First-principles data

V$_8$SrO$_{20}$ (P1) by r2SCAN+U (remark: the magnetic order is undecided) => net magnetic moment μ 0.07 Bohr magnetons per atom
GaFe$_{15}$Ge$_4$ (P4/mmm) by r2SCAN meta-GGA => bulk elastic modulus 166 GPa
Ca$_2$NH (R-3m) by HSE06 hybrid DFT => computed energy gap 2.94 eV
AlFe$_2$Y (Pmma) by r2SCAN meta-GGA (remark: the magnetic order is undecided) => max. atomic moment 2.50 μ_B, spontaneous magnetization 0.71 T, absolute value of the spin polarization at E$_F$ 9 %, magnetic energy difference ΔE = E$_{other}$ − E$_{FM}$ (lowest-energy other order) 3 meV per magnetic atom